Simulation summary

Crystal & Symmetry & System & Functional & Remark & E_surf [J/m²] \\
\hline
Pu & Fddd & (010) surface, 12.4 Å film & optB86b-vdW & doubtful: it includes the strain energy of another functional's geometry & 2.5 \\
ZrGa2Al3 & C2/c & (001) surface, 3.9 Å film & HSE06 hybrid DFT & doubtful: it includes the strain energy of another functional's geometry & 1.1 \\
orthorhombic Sr2GeO4(010) slab & No. 70 & 13.0 Å slab & r2SCAN meta-GGA & - & 1.1 \\
SrNi2Si & Pmmn & (100) surface, 6.0 Å film & HSE12s & doubtful: it includes the strain energy of another functional's geometry & 1.3 \\